[PBEsol] Nb in Im-3m, Cr on Nb's site at the 1/2⟨111⟩ edge dislocation, Burgers vector 1/2⟨111⟩, line along ⟨112⟩, glide plane (110), one defect per 8.0 Å of line: nearest-neighbor distance of Cr at the dislocation core = 2.39 Å, Loewdin partial charge of the chromium atom at the dislocation core = 0.33 e, distance r from the core center, most stable site = 0.9 Å, Voronoi excess volume of its most favourable core site before segregation = -3.1 %
[r2SCAN] AlN (aluminum nitride) in P6_3mc, Cr substituting for Al at an a-type threading edge dislocation (TED), Burgers vector 1/3⟨11-20⟩, line along [0001], glide plane (1-100), core structure: 4 ring, one defect per 10.0 Å of line: nearest-neighbor distance of Cr at the dislocation core, charge state 0 = 2.07 Å, q_Löwdin(Cr) at the dislocation core, defect charge q = 0 = 1.36 e, m_Hirshfeld(Cr) at the dislocation core, q = 0 = 2.85 μ_B, lowest-energy site to core center distance (q = 0) = 0.2 Å, excess Voronoi cell volume in the defect-free core at its preferred segregation site (charge state 0) = 8.5 %